Calculated properties

AuIrMg₅ in P4/mmm; r2SCAN; bulk resistivity times mean free path along the axis where the product is largest 15.9 ×10⁻¹⁶ Ω m²
Pt₄CeP₂ in Pnma; r2SCAN; bulk resistivity times mean free path along the axis where the product is largest 78.0 ×10⁻¹⁶ Ω m²
Zr3Tc2Au in P4/mmm; r2SCAN; bulk resistivity times mean free path along the axis where the product is largest 12.7 ×10⁻¹⁶ Ω m²
YbSmSe₃ in Cmcm; r2SCAN+rVV10; bulk resistivity times mean free path along the axis where the product is largest 364 ×10⁻¹⁶ Ω m²
Ba₄TeAt₄ in C2/m; r2SCAN+rVV10; bulk resistivity times mean free path along the axis where the product is largest 104 ×10⁻¹⁶ Ω m²
Sn₂BiAgS₄ in P2/m; r2SCAN; bulk resistivity times mean free path along the axis where the product is largest 265 ×10⁻¹⁶ Ω m²
Co₈TiZr₃ in R3m; r2SCAN; bulk resistivity times mean free path along the axis where the product is largest 20.3 ×10⁻¹⁶ Ω m²; transport spin polarization 50 %
Rh₂ScSb₂ in Pmmn; r2SCAN; bulk resistivity times mean free path along the axis where the product is largest 47.7 ×10⁻¹⁶ Ω m²
Pt2AgAu in R-3m; r2SCAN; bulk resistivity times mean free path along the axis where the product is largest 14.8 ×10⁻¹⁶ Ω m²
Ag5Zn2Al2 in P-1; r2SCAN; bulk resistivity times mean free path along the axis where the product is largest 13.0 ×10⁻¹⁶ Ω m²
AgAu5Sn in C2/c; r2SCAN; bulk resistivity times mean free path along the axis where the product is largest 19.1 ×10⁻¹⁶ Ω m²
GaPd₃Mg₆ in Cmc2₁; r2SCAN; bulk resistivity times mean free path along the axis where the product is largest 20.4 ×10⁻¹⁶ Ω m²
Pd₅Hf₃ in P4/mmm; r2SCAN; bulk resistivity times mean free path along the axis where the product is largest 23.7 ×10⁻¹⁶ Ω m²
Ag₂ScSr in P4/mmm; r2SCAN; bulk resistivity times mean free path along the axis where the product is largest 14.1 ×10⁻¹⁶ Ω m²
PtSc₂Si in P2₁/m; r2SCAN; bulk resistivity times mean free path along the axis where the product is largest 233 ×10⁻¹⁶ Ω m²
InCu₂S₃ in Cc; r2SCAN; bulk resistivity times mean free path along the axis where the product is largest 32.9 ×10⁻¹⁶ Ω m²